Computed values

Crystal; System; Functional; Remark; Born effective charge Z* of Ta (average) [e]; Born effective charge Z* of Hf (average) [e]; Born effective charge Z* of Sr (average) [e]; Born effective charge Z* of O (average) [e]
tetragonal (P42/nmc) HfO2 co-doped with 3.12 at.% Sr and 6.25 at.% Ta (cation basis); zero pressure, one Hf29Ta2SrO64 SQS; r²SCAN+rVV10; the tetragonal cell is distorted, and is tetragonal only on average; 6.28; 5.27; 2.58; -2.62